Calculated properties

- OH-terminated amorphous HfO2 (6.7 OH nm⁻²), C atom (bonded to 3 H and O; one of 4 alike) of intact adsorbed Hf(OMe)4, 0.84 nm⁻² coverage: r2SCAN ΔSCF on r2SCAN+rVV10 geometries (remark: its lab check passed, but had no case like this; one small patch, and a learned potential made the glass) core-level C 1s binding energy (from the vacuum level of the adsorbate-free surface, calibrated to one measured line) 290.65 eV
- surface of dried amorphous SiO2, with exposed Si atoms under strain and 1.4 free OH per square nanometre, C atom (bonded to 2 H, O and C) of intact adsorbed SiMe3(OEt), 0.69 nm⁻² coverage: PBEsol ΔSCF on r2SCAN+rVV10 geometries (remark: its lab check passed, but had no case like this; one small patch, and a learned potential made the glass; the surface is metastable, as it has a lower form) core-level C 1s binding energy (from the vacuum level of the adsorbate-free surface, calibrated to one measured line) 292.86 eV
- bare Ru(0001) surface, C atom (in C2H5; bonded to 3 H and C) of the adsorbed product of the step ZnEt2 → ZnEt* + Et*, 0.99 nm⁻² coverage: RPBE ΔSCF on r2SCAN+rVV10 geometries (remark: its lab check passed, but had no case like this; the product may have lower forms) core-level C 1s binding energy (from the Fermi level, calibrated to one measured line) 284.47 eV